Calculated properties

When polar orthorhombic (Pca21) Hf₀.₅Zr₀.₅O₂ with Gd on 12.5% of the cation sites and Nb on 12.5% of the cation sites (zero external stress, one Hf₁₂Zr₁₂Gd₄Nb₄O₆₄ SQS supercell, one domain, index 1 for the long axis and 3 for the polar axis, pointing along P relative to fluorite) is calculated with r2SCAN+rVV10, the electronic (clamped-ion) part of the piezoelectric coefficient e33 is 0.65 C/m², the internal-strain contribution to the piezoelectric constant e33 is -2.70 C/m² and the clamped-ion elastic constant C33 is 425 GPa.

We ran r2SCAN+rVV10 on hexagonal wurtzite Al₀.₆₇Sc₀.₃₃N having Mg on 18.8% of its cation sites and compensating vacancies on 6.25% of its N sites (fully relaxed, single Al₂₃Sc₁₆Mg₉N₄₅ SQS, single domain) and found that its electronic (clamped-ion) part of the piezoelectric coefficient e33 is -0.25 C/m², its internal-strain contribution to the piezoelectric constant e33 is 3.15 C/m² and its clamped-ion elastic constant C33 is 300 GPa.

We ran r2SCAN+rVV10 on HfO₂, polar orthorhombic phase (Pca21) ((101) layer strained biaxially by -3%, no domain walls, long axis as 1 and polarization direction as 3, fluorite taken as the nonpolar reference) and found that its electronic (clamped-ion) part of the piezoelectric coefficient e33 is 0.63 C/m², its internal-strain contribution to the piezoelectric constant e33 is -2.50 C/m² and its clamped-ion elastic constant C33 is 478 GPa.

We ran r2SCAN+rVV10 on polar orthorhombic (Pca21) ZrO2 with Ca on 3.12% of the cation sites and compensating vacancies on 1.56% of the O sites ((111) film at -2% biaxial strain, one quasi-random Zr31CaO63 cell, single domain, axis 1 the long one and 3 along the polarization as counted from fluorite) and found that its electronic (clamped-ion) part of the piezoelectric coefficient e33 is 0.61 C/m², its internal-strain contribution to the piezoelectric constant e33 is -2.74 C/m² and its clamped-ion elastic constant C33 is 434 GPa.